DFT results

transition-state theory on optB88-vdW//r²SCAN+rVV10 run on amorphous SiO2 surface with an OH density of 4.1 nm⁻², reaction O-H* + MoO2Cl2 → O-MoO2Cl* + HCl at a full inhibitor layer of 1,2,4-triazole (bound by triazole + OH* → C2H2N3* + H2O; 3.4 per nm²), at a gas pressure of 10 Pa, in a 1.45 nm² simulation cell (remark: not checked against measurements; one patch of a glass that a learned potential made; the slab has a lower form; with estimated vibrations) finished: log10[k(400 °C)/s⁻¹] for the adsorbed precursor state reacting = -5.3